First-principles data

compound & symmetry & case & method & remark & result \\
\hline
an isolated pair of neutral S and Ca atoms & - & lowest electronic state found, relative to the separate atoms & scalar-relativistic CCSD(T) & not checked against measurements; less sure, as one determinant describes the pair poorly & two-body interaction energy at 1.3 Å separation 23.81 eV \\
low-density amorphous SiO$_{2}$ with a single Na interstitial & - & q = 0, ensemble mean over amorphous models, lowest-energy site in each & r2SCAN meta-GGA & not checked against measurements; the glass is a bond-switching model; charge or spin leaves the guest in some cells & insertion energy relative to bulk Na 0.73 eV; incorporation energy relative to an isolated Na atom -0.35 eV \\
initially bare Ni(111), after adsorbing 1.6 Cl per nm² & - & reaction HCl(g) → Cl(surface) + 1/2 H2(g), 0.62 nm² cell & RPBE//r2SCAN+rVV10 & r2SCAN+rVV10 missed its lab check & cumulative average reaction energy up to this coverage, starting from zero -0.79 eV \\
W native oxide, modeled as a-WO$_{3}$ with 4.1 OH/nm² & - & reaction [C4H9S]* + MoO2Cl2 → Cl* + [C4H9S]MoO2Cl at a full inhibitor layer of butanethiol (bound by BuSH + OH* → C4H9S* + H2O; 4.1 per nm²), less one molecule per cell,, A = 1.46 nm² per cell & optB88-vdW//r2SCAN+rVV10 & not checked against measurements; in the adsorbed product the ligand only bridges to the surface; one patch of a glass that a learned potential made; other bonds change too & ΔE, separated reactants → adsorbed products -0.12 eV \\
cation–anion codoped Pca2₁ HfO$_{2}$ (Sc on 6.25% of cation sites, F on 3.12% of anion sites) & - & σ = 0, single SQS configuration, Hf$_{30}$Sc$_{2}$O$_{62}$F$_{2}$ & DFT (PBEsol) & not checked against measurements & a-axis lattice constant 5.226 Å; unit-cell parameter b 5.017 Å; c-axis length 5.048 Å \\
bare Mo(110) surface & - & reaction Mo(C6H6)2 → C12H11Mo* + H* (by C-H scission) at a full inhibitor layer of butanethiol (bound by BuSH → C4H9S* + ½ H2; 5.9 per nm²), 1.54 nm² supercell, gas pressure 10 Pa & transition-state theory on rev-vdW-DF2//r2SCAN+rVV10 & not checked against measurements; a structure isn't fully relaxed; from a constrained structure, not a true saddle; the final products' energy is unknown; the inhibitors move aside, over an unknown barrier; with estimated vibrations & log10(r$_{net}$ / s⁻¹) per site at 150 °C, competing reactions neglected -77.8; log10(r$_{net}$ / s⁻¹) per site at 250 °C, competing reactions neglected -63.1; log10(r$_{net}$ / s⁻¹) per site at 350 °C, competing reactions neglected -53.1 \\
Al-terminated L12 Al3Sc(100) roughened by 0.5 monolayer of its own atoms on random lattice sites & - & averaged over 2 independent structures, in-plane cell area 134 Å² & r2SCAN + Boltzmann transport & this method missed its lab check on pure metals & diffusivity of surface scattering, 1 - p (0 if perfectly specular) 0.744; surface-scattering contribution to the resistivity–thickness product per surface, thick-film limit 19.94 μΩ cm nm \\
cubic BAs & - & Ru interstitial defect (Ru$_{\mathrm{i}}$) & r2SCAN with HSE06 band edges & a lower state may be missing & zero-phonon energy for electron capture at a centre of charge +1 1.32 eV; relaxation energy E$_{rel}$ (electron capture, initial charge +1) 0.26 eV; average phonon energy ⟨ħω⟩ for electron trapping at a defect of charge +1 36 meV; lower bound to the Huang-Rhys S factor for electron capture at a centre in charge state +1 7.2; classical barrier height E$_{b}$ for radiationless electron capture at defect charge +1 1.07 eV; free-to-bound emission linewidth at 300 K (electron capture in charge state +1) 0.29 eV \\
zinc-blende AlAs & - & Cl interstitial defect (Cl$_{\mathrm{i}}$) & DD-RSH-CAM & a lower state may be missing; this method missed its lab check & charge-state transition level (+1/-1) referenced to the VBM 1.18 eV; charge-state transition level (+1/-1) under the CBM 1.05 eV \\
Au & Fm$\bar{3}$m & exchange of a solute Si atom with a neighboring Au vacancy, jump vector (0, 0.5, 0.5) in fractional coordinates, jump length 2.92 Å & DFT (PBEsol) & not checked against measurements; another atom leaves its site on the way & forward hop barrier 0.05 eV \\
gas-phase DI channel e⁻ + GeH$_{2}$Cl → 2e⁻ + GeHCl⁺ + H & - & - & CCSD(T)//ωB97X-D3(BJ) & not checked against measurements & 0 K thermochemical threshold energy 11.34 eV \\
gas-phase dissociative electron attachment e⁻ + SnMeBr2 → SnBr2⁻ + CH3 & - & - & r2SCAN-D4//ωB97X-D3(BJ) & not checked against measurements & 0 K thermochemical threshold energy -0.82 eV \\
P_Al defect 2.1 Å beneath the Al/Ni-terminated (110) surface of NiAl & - & - & RPBE on rescaled rev-vdW-DF2 geometries & the same calculation in rev-vdW-DF2 missed its lab check on pure metals & ΔE$_{sub}$ (P from PH$_{3}$(g) − 3/2 H$_{2}$(g), Al to Al(s)) 1.02 eV; solute segregation energy (zero at the corresponding site 4.2 Å deep, negative where this site is more stable) -0.31 eV \\
free-standing (100) slab of polar orthorhombic (Pca21) HfO$_{2}$ with 6 cation layers & - & polar axis c, 1×2 cell, bare, doped with 2 Y for Hf and 1 O vacancy per 51 Å² cell, dopants in the middle layers & r2SCAN+rVV10 & not checked against measurements; the doped film is only metastable & ⟨ECoN⟩ of Y 5.9; average bond length d$_{avg}$ at the Y site 2.227 Å; mean Bader charge q$_{B}$ of yttrium 2.21 e; d$_{min}$(Y–Y) 3.68 Å; d$_{min}$(Y–V_O) 2.11 Å; mean change of the bond vectors well away from the dopants 0.12 Å \\
BN & F-43m & interstitial O, charge +1, 1 unpaired electron, no free-carrier scattering & PBEsol (partly with r2SCAN force constants) + T-matrix and Boltzmann transport & the same calculation in r2SCAN missed its lab check on dopants that give free carriers; the defect's scattering is probably a little low; leaves out scattering by the defect's spin or reorientation; from a small supercell, whose images affect the defect strongly & lattice contribution to the thermal conductivity at 300 K with 1 × 10¹⁷ defects per cm³ 867 W/mK; phonon heat conductivity for 1 × 10¹⁸ defects per cubic centimetre at 300 K 853 W/mK; 300 K lattice thermal conductivity at a defect density of 1E19 cm-3 749 W/mK; lattice contribution to the thermal conductivity at 300 K with 1 × 10²⁰ defects per cm³ 451 W/mK; lattice thermal conductivity at 300 K for a defect concentration of 1 × 10²¹ cm⁻³ 189 W/mK \\
LuHCl & R$\bar{3}$m & r2SCAN-optimized geometry & r2SCAN with spin–orbit coupling + Boltzmann transport with a constant mean free path & the same calculation in r2SCAN missed its lab check; without dispersion, so weakly bound layers or chains may lie too far apart; a component's sign depends on the scattering that is assumed; so anisotropic that a polycrystal's value can lie far from the mean; numerically unsure, as it hardly conducts in one direction & ordinary Hall coefficient for B ∥ a and ω$_{cτ}$ ≪ 1 at 295 K (R$_{H}$ < 0 for electrons) -81.2 ×10⁻¹⁰ m³/C; low-field ordinary Hall coeff. (295 K, B ∥ c, n-type negative) -26.7 ×10⁻¹⁰ m³/C; ordinary R$_{H}$ at 295 K (low-field limit, directional average, negative if electron-like) -63.0 ×10⁻¹⁰ m³/C \\
HfF4(100) & - & reaction Hf(acac)2* + F* + Hacac(g) → Hf(acac)3* + HF(g) at a top Hf atom (originally bonded to 6 F), 1.52 nm² cell & r2SCAN+rVV10 & not checked against measurements; a state may be metastable & reaction energy of ligand uptake 0.54 eV \\
reaction CHC* → CH* + C* on Ru(0001) precovered with 3.9 CN per nm² & - & in-plane cell area 1.02 nm² & optB88-vdW//rev-vdW-DF2 & not checked against measurements & reaction energy at infinite separation of the adsorbed species -0.09 eV \\
Pd$_{2}$Si & P$\bar{6}$2m & H bound to the Si vacancy, lowest-energy Si site, H coordinated by 3 Pd, vacancy formation energy included, H referenced to H$_{2}$ gas and Si to the pure element & RPBE on rescaled r2SCAN geometries & not checked against measurements & solution energy without ZPE correction 2.25 eV; E$_{sol}$ incl. r2SCAN ZPE 2.27 eV \\
reaction SiCl2* → SiCl* + Cl* on Ni/Si-terminated NiSi(111) precovered with 3.5 Cl per nm² & - & in-plane cell area 1.16 nm² & RPBE//rev-vdW-DF2 & the saddle has no imaginary mode on a rigid slab; the surface itself rearranges; the layer rearranges into a higher form than its reference, and a lower one may exist & intrinsic activation energy of the surface step, from the adsorbed reactant 0.46 eV; activation energy of the reverse reaction from the separately adsorbed products 1.04 eV; transition-state energy relative to that on the clean surface, both referenced to the gas phase 0.80 eV \\
an O vacancy near the interface of amorphous SiO2 on amorphous InGaZnO4 & - & 3.1 Å into the amorphous InGaZnO4 from interface 2, at a site bonded to 1 Ga + 1 In + 1 Zn & HISS & one site in one model; a metastable level in HSE06; the glass itself may hold the carrier; the same calculation in HSE06 missed its lab check & ε(+1/0) − E$_{VBM}$, a-InGaZnO$_{4}$ 2.82 eV \\
gas-phase ion-pair formation e⁻ + SiMe2I2 → SiMe2I⁺ + I⁻ + e⁻ & - & - & r2SCAN-D4//ωB97X-D3(BJ) & not checked against measurements & 0 K thermochemical threshold energy 6.88 eV \\
the gas-phase oxidative addition Ir(acac)(cod) + HCl → IrH(acac)(cod)Cl & - & acac: acetylacetonate, cod: 1,5-cyclooctadiene & transition-state theory with Eckart tunneling on ωB97M-V//ωB97X-D3(BJ) & this method missed its lab check on rates; may be far slower at low pressure & log10 k at 100 °C (high-pressure limit, k in cm³ molecule⁻¹ s⁻¹) -18.9; log10 k at 200 °C (high-pressure limit, k in cm³ molecule⁻¹ s⁻¹) -17.7; log10 k at 300 °C (high-pressure limit, k in cm³ molecule⁻¹ s⁻¹) -17.0; log10 k at 400 °C (high-pressure limit, k in cm³ molecule⁻¹ s⁻¹) -16.4 \\
Ga in place of one Si atom 4.5 Å below the Si-terminated hexagonal MoSi2(10-11) surface & - & - & r2SCAN+rVV10 on rescaled rev-vdW-DF2 geometries & the same calculation in rev-vdW-DF2 missed its lab check on pure metals & ΔE$_{sub}$ (Ga from GaH$_{3}$(g) − 3/2 H$_{2}$(g), Si to Si(s)) -1.08 eV \\
hydroxylated (101) face of α-cristobalite SiO$_{2}$ with 4.9 OH nm⁻² present as single silanols & - & band of the symmetric N-C stretch of CH3 bonded to N (mixed with the rock of CH3 bonded to N; one mode per cell) at the reacting site after the step O-H* + SiMe2(NMe2)2 → O-SiMe2(NMe2)* + HNMe2, in-plane cell area of 1.6 nm² & r2SCAN+rVV10 & such values missed their lab check in r2SCAN+rVV10; the product may have lower forms & harm. freq. 952 cm^-1 \\
pseudomorphic Co on Ir(110) & - & - & RPBE & the same calculation in r2SCAN+rVV10 missed its lab check on wetting & layer 1 addition energy per atom, relative to the equilibrium bulk metal (negative: wets) -0.30 eV; formation energy per atom of monolayer 2 relative to the unstrained bulk metal 0.28 eV; energy per unit area to cover the bare substrate with one monolayer taken from the bulk metal -0.46 J/m²; first-layer binding energy per atom with respect to isolated gas-phase atoms (positive if bound) 4.66 eV; ΔE$_{bury}$ per atom (first ML beneath one substrate layer) 0.44 eV \\
the aqueous cleavage of the Ga-N bond of [Ga(OH)3-NH2]⁻ (a cluster model of GaN in an alkali) by F⁻ & - & 3 further explicit waters, etchant at 1 mol/L, a path on which the metal first binds the new group & ωB97M-V/SMD//B3LYP-D4 & this method missed its lab check; continuum solvation is poor at so high a charge; includes the metal's uptake of water; the metal may hold too few waters & E$_{el}$(reactant complex) − E$_{el}$(separated reactants) -75.6 kJ mol⁻¹; electronic energy of the first saddle point (Ga–F bond formation) measured from the separated reactants -30.9 kJ mol⁻¹; electronic energy of the intermediate (bond intact, new non-water ligand on the metal) relative to separated reactants -53.3 kJ mol⁻¹; second-step (Ga–N bond scission) transition-state electronic energy relative to the reactants at infinite separation -35.6 kJ mol⁻¹; electronic energy ΔE of the product complex referenced to the free reactants -67.6 kJ mol⁻¹ \\
HCl adsorbed on bare α-Al2O3(0001) & - & coverage 0.73 per nm², reacted: split into Cl (on Al) and H (on O), 1 Cl-H bond opened & r2SCAN+rVV10 & - & shortest Cl_ads–Al_surf bond distance 2.12 Å; shortest H_ads–O_surf bond distance 0.97 Å \\
reaction Ir(EtCp)(cod)* → Ir(EtCp)* + cod* on Ir(111) precovered with 7.4 O per nm² & - & 1.61 nm² cell, cod: 1,5-cyclooctadiene & optB88-vdW//rev-vdW-DF2 & the same calculation in rev-vdW-DF2 missed its lab check on clean surfaces' barriers; DFT didn't follow the whole path; it binds differently on the clean surface; the clean surface's value is doubtful & transition-state energy relative to that on the clean surface, both referenced to the gas phase -0.08 eV \\
gaseous triisobutylaluminium (Al(iBu)3) & - & C atom (bonded to 3 H and C; one of 6 alike), free molecule & HSE06 ΔSCF on r2SCAN+rVV10 geometries & its lab check passed, but lacked some of these elements & C 1s core-electron binding energy (CEBE) relative to vacuum after calibration to a single measured line 290.13 eV; ΔE$_{B}$(C 1s) relative to C bound to 4 H in CH$_{4}$(g) -0.71 eV \\
RuAl & Pm$\bar{3}$m & [001]-oriented step edge on the (110) face, vicinal (430), terrace width = 14.7 Å, step height = 1 layer, unreconstructed, minimum-energy edge termination (PBEsol, midpoint μ), CN_min = 8 (Al), Al excess vs bulk + terraces = 0.5 atoms/period & RPBE on rescaled PBEsol geometries & the same calculation in r2SCAN+rVV10 missed its lab check; the unreconstructed terrace may be unstable against steps & step formation energy per period at chemical potentials midway between the elemental limits -261 meV; step energy per unit length at chemical potentials midway between the pure-element limits -86.3 meV/Å; step formation energy per period in the Ru-rich limit (μ_Ru of pure Ru) 54 meV; step formation energy per period in the Al-rich limit (μ_Al of pure Al) -575 meV \\
amorphous In-Ga-Zn oxide (In:Ga:Zn = 4:2:3) & - & O atom (bonded to 2 Ga and 1 Zn; 3.67 Å from the defect) at interstitial H (charge +1; as a hydroxyl; nearest metals Zn at 2.4 Å, Zn at 2.5 Å, Ga at 2.6 Å, In at 2.7 Å and In at 2.8 Å) & r2SCAN meta-GGA & not checked against measurements; a learned potential made the glass; without the cell's charged background, about 0.2 eV higher per unit of positive charge; with the core hole its sign may differ & initial-state O 1s binding energy relative to the average for oxygen in the defect-free film -0.11 eV; O 1s binding energy shift without final-state effects, relative to the same atom in the absence of the defect 0.04 eV \\